Calculated properties

a mean-field microkinetic model on r2SCAN+rVV10//rev-vdW-DF2 (worse than guessing on published processes) gives the IrCl(CO)3/CH3CH2OH thermal ALD process for Ir on Ir(111) (doses: 10 Pa for 2 s then 100 Pa for 10 s, with 5 s purges) (remark: this model missed its lab check; the model has no sink for the precursor's carbon, so any that stays limits growth; unlimited, CVD-like growth from an endless supply of gas, with solid C favoured) a net GPC (Ir, 400 °C) of 170 atoms/nm².